Calculated properties

At the TASK level, interstitial H near the interfaces of HfO2 over SiO2 on Si(001) (0.2 Å into Si, measured from interface 1, the upper (001) Si face in contact with SiO2, 2 Si bonds (q = +1), 1 Si bonds (q = -1)) (remark: one site in one model; the same calculation in HSE06 missed its lab check) shows a (+1/0) charge transition level above the Si VBM of 0.59 eV and a (0/-1) charge transition level above the Si VBM of 0.57 eV.